{"formula": "N interstitial located at the Sigma 5 (310)[001] symmetric tilt boundary in fluorite NiSi2", "case": "most stable interstitial site, one solute atom per 0.92 nm²", "xc": "DFT-r2SCAN", "remark": "not checked against measurements", "segregation energy from an interstitial site in bulk NiSi2 (negative if bound) [eV]": -1.81}
{"formula": "interstitial N at the metastable form of the coincidence interface of Si-terminated NiSi2(111) with O-terminated α-quartz SiO2(0001)", "case": "most stable interstitial site, one solute atom per 0.88 nm², matched at 7:4 surface cells, rotated by 19.1°, SiO2 strained by 2.4% and 2.4%", "xc": "DFT-r2SCAN", "remark": "not checked against measurements; an idealized interface, with no sites tried inside the SiO2; the partner has distorted; the clean interface may be only metastable", "segregation energy from an interstitial site in bulk NiSi2 (negative if bound) [eV]": -2.86}
{"formula": "interstitial N at the metastable form of the coincidence interface of Si-terminated NiSi2(111) with N-terminated TiN(111)", "case": "most stable interstitial site, one solute atom per 0.88 nm², matched at 7:12 surface cells, rotated by 10.9°, TiN strained by -2.8% and -2.8%", "xc": "DFT-r2SCAN", "remark": "not checked against measurements; an idealized interface, with no sites tried inside the TiN; the clean interface may be only metastable", "segregation energy from an interstitial site in bulk NiSi2 (negative if bound) [eV]": -1.77}